S (P3221), (11-20) surface by r²SCAN+rVV10 => surface energy 0.15 J/m2
KBaAu4 (P6/mmm), (10-12) surface by DFT-r2SCAN => surface energy 0.46 J/m2
monoclinic sodium palladium oxide (Na4Pd2O) (C2/c), (22-1) facet by DFT-PBEsol => surface energy 0.46 J/m2
HfTe (P-6m2), (21-31) surface by DFT-PBEsol => surface energy 1.07 J/m2
rocksalt magnesium selenide (Fm-3m), (100) facet by DFT-r2SCAN => surface energy 0.40 J/m2
rhombohedral magnesium hafnium sulfide (MgHfS3) (R-3), (0001) facet by DFT-r2SCAN => surface energy 0.13 J/m2
α-ditantalum carbide (P-3m1), (01-12) facet by DFT-r2SCAN => surface energy 3.15 J/m2
Pb4Sn2SbAsO13 (C2), (001) surface by DFT-r2SCAN => surface energy 0.83 J/m2
ScTc2SiC (Cmcm), (111) surface by DFT-r2SCAN => surface energy 2.06 J/m2
rhombohedral BC2N (R3m), (0001) facet by DFT-r2SCAN (remark: may be polar) => surface energy 3.80 J/m2
A15 Ta3Ge, (211) facet by DFT-r2SCAN => surface energy 2.04 J/m2
cubic ordered CsHg0.5Cd0.5F3 (Fm-3m), (211) facet by DFT-PBEsol => surface energy 0.37 J/m2
tetragonal ZrSi (zirconium monosilicide) (I41/amd), (114) facet by DFT-r2SCAN => surface energy 1.81 J/m2
hexagonal dysprosium zirconium boride (DyZrB4) (P6/mmm), (0001) facet by DFT-r2SCAN => surface energy 2.89 J/m2
triclinic Ba4La4AlTi7O21N3 (P1), (103) facet by DFT-r2SCAN => surface energy 1.20 J/m2
rhombohedral Te3Se3 (R-3), (3-2-12) facet by r²SCAN+rVV10 => surface energy 0.26 J/m2
c-trizirconium tetranitride (I-43d), (411) facet by DFT-r2SCAN (remark: may be polar) => surface energy 2.25 J/m2
tetragonal Cu2Se (dicopper selenide) (P4212), (001) facet by r²SCAN+rVV10 => surface energy 0.24 J/m2
tetragonal barium aluminum germanide (BaAl2Ge2) (I4/mmm), (103) facet by DFT-PBEsol => surface energy 0.62 J/m2
monoclinic intermetallic Li3NiIr5Zn (Cm), (001) facet, spin-paired calculation by DFT-PBEsol => surface energy 1.79 J/m2
cubic palladium hafnium oxide (Pd6HfO8) (Fm-3m), (110) facet by DFT-r2SCAN => surface energy 1.23 J/m2
monoclinic ordered Sb2Se2.5S0.5 (P21/m), (10-1) facet by r²SCAN+rVV10 => surface energy 0.26 J/m2
rhombohedral Zr2Co2GeTe (R3m), (01-15) facet, spin-paired calculation by DFT-r2SCAN (remark: may be polar) => surface energy 1.77 J/m2
orthorhombic Ge2Se (Cmmm), (001) facet by DFT-r2SCAN => surface energy 0.58 J/m2
LuYCo4 (P-3m1), (01-12) surface by DFT-r2SCAN => surface energy 1.61 J/m2
monoclinic Y2Sc2Te3Se2S2 (P2/m), (100) facet by DFT-r2SCAN => surface energy 0.37 J/m2
Zr2O (Pnnm), (011) surface by DFT-r2SCAN => surface energy 1.75 J/m2
CaAs2O6 (P63/mcm), (10-12) surface by DFT-r2SCAN => surface energy 1.02 J/m2
monoclinic silver bismuth oxide (AgBi3O6) (P21/c), (011) facet by DFT-r2SCAN (remark: perhaps lowered by a distortion) => surface energy 0.53 J/m2
rhombohedral cesium lead germanide (Cs2PbGe) (R3), (2-1-13) facet by DFT-r2SCAN (remark: perhaps lowered by a distortion) => surface energy 0.21 J/m2
hexagonal RuS (ruthenium monosulfide) (P63/mmc), (11-22) facet by DFT-r2SCAN (remark: perhaps lowered by a distortion) => surface energy 0.53 J/m2
tetragonal (SF3)(BF4) (trifluorosulfonium tetrafluoroborate) (I-42m), (101) facet by r²SCAN+rVV10 => surface energy 0.06 J/m2